1. α-cristobalite SiO2(101) with 4.9 Q3 silanols (single Si-OH) per nm², reaction La-O-H* + Hf(NMe2)4 → La-O-Hf(NMe2)3* + HNMe2 (next cycle's ligand exchange; following O-H* + LaCp3 → O-La(C5H5)2* + CpH and then O-La(C5H5)2* + H2O → O-La(C5H5)(OH)* + CpH and then O-La(C5H5)(OH)* + H2O → O-La(OH)2* + CpH; the grafted La is bonded to two O and two OH of the surface), surface cell area 1.63 nm²: r²SCAN+rVV10 (remark: this method missed its lab check on barriers; a barrierless path may exist; a lower path may exist; other bonds change too) transition-state energy relative to the adsorbed state 0.83 eV